The band of the Si-O stretch of OH bonded to Si (mixed with the motion of the slab's own bonds; one mode per cell) at the reacting site before the step O-MoCl4* + H2S → O-MoCl3(SH)* + HCl (earlier: MoCl5 binds at O-H and loses Cl as HCl) on α-cristobalite SiO2(101) with 4.9 single silanols per nm² (1.6 nm² cell) was studied in r2SCAN+rVV10 (remark: such values missed their lab check in r2SCAN+rVV10), where its harmonic vibrational frequency equals 906 cm^-1 and its harmonic frequency of the deuterated isotopologue (D replacing H) equals 920 cm^-1.
The band of the C-C stretch of CH3 bonded to C (mixed with the N-C stretch of CH2 bonded to C and N; the 3rd highest in wavenumber of 3 such; 2 modes per cell) at the reacting site after the step Hf(NEtMe)4 → Hf(NEtMe)3* + NEtMe* on clean (100) face of silicon with p(2×2)-ordered buckled dimers (cell covering 1.2 square nanometres) was studied in DFT (PBEsol) (remark: the product may have lower forms), where its intensity-weighted harmonic frequency ΣI_iω_i/ΣI_i equals 883 cm^-1.
Within rev-vdW-DF2, the band of the in-plane vibration of H bonded to three Mo (mixed with the up-and-down vibration of H bonded to three Mo; the higher in wavenumber of 2 such; one mode per cell) at the reacting site after the step H2O → OH* + H* (H2O dissociates at a bond to H) on clean (110) surface of molybdenum (cell covering 1.1 square nanometres) (remark: such values missed their lab check in r2SCAN+rVV10; the product may have lower forms) is found to have a harmonic vibrational frequency of 795 cm^-1.
Within rev-vdW-DF2, the band of the bend of OH bonded to two Hf (the 2nd highest in wavenumber of 7 such; one mode per cell) at the reacting site after the step O-HfCl3* + H2O → O-HfCl2(OH)* + HCl (earlier: HfCl4 binds at O-H and loses Cl as HCl) on amorphous HfO2 with 6.7 OH per nm² (1.2 nm² cell) (remark: such values missed their lab check in r2SCAN+rVV10; one small patch, and a learned potential made the glass; the product may have lower forms) is found to have a harmonic vibrational frequency of 908 cm^-1.
Within rev-vdW-DF2, the band of the C-H stretch of CH3 bonded to Si (the higher in wavenumber of 2 such; one mode per cell) at the reacting site after the step SiMe3Cl → SiMe3* + Cl* on bare (0001) surface of α-Al2O3 (cell covering 1.4 square nanometres) (remark: such values missed their lab check in r2SCAN+rVV10; other bonds also changed, which the equation doesn't show; the product may have lower forms) is found to have a harmonic vibrational frequency of 2948 cm^-1.
The band of the C-H stretch of CH bonded to two C (2 modes per cell) at the reacting site after the step aniline → NHPh* + H* (aniline dissociates at a bond to H) on clean (0001) surface of cobalt (cell covering 0.8 square nanometres) was studied in r2SCAN+rVV10 (remark: such values missed their lab check in r2SCAN+rVV10; the product may have lower forms), where its intensity-weighted harmonic frequency ΣI_iω_i/ΣI_i equals 3069 cm^-1, its anharmonic wavenumber estimated from a Morse potential equals 2937 cm^-1 and its harmonic frequency of the deuterated isotopologue (D replacing H) equals 2264 cm^-1.
Within RPBE at r2SCAN's lattice, the vacancy–silicon complex (VIn–SiIn) in CuAu-type In0.5Ga0.5As (In and Ga in alternate (001) planes (the real alloy is mostly random), charge -2, Cs symmetry, local vibrational mode: the 2nd highest of 3) is found to have a harmonic mode frequency ω (64-site supercell, Brillouin zone sampled at one point) of 343 cm^-1.
Within DFT (PBEsol), the band of the scissor of SiH2 bonded to two O (one mode per cell) at the reacting site after the step O-H* + O-SiH3* → (O)2SiH2* + H2 (earlier: SiH3(NiPr2) binds at O-H and loses NiPr2 as HNiPr2) on a-InGaZnO4 terminated by OH at an areal density of 6.9 nm⁻² (cell covering 1.2 square nanometres) (remark: such values missed their lab check in r2SCAN+rVV10; one small patch, and a learned potential made the glass; the product may have lower forms) is found to have a harmonic vibrational frequency of 946 cm^-1.